Simulation summary

1. cubic Gd2Ru2O7 in Fd-3m, cubic: r2SCAN meta-GGA (remark: the magnetic order is undecided) magnetic moment 0.0 μB/atom
2. tetragonal Ni2CrO5 in I41/amd, tetragonal: r²SCAN+U magnetic moment 0.0 μB/atom
3. orthorhombic YScAl2O6 in Pmc21, orthorhombic: r2SCAN meta-GGA magnetic moment 0.0 μB/atom
4. NbCr2AlC2 in P63/mmc: r2SCAN meta-GGA magnetic moment 0.6 μB/atom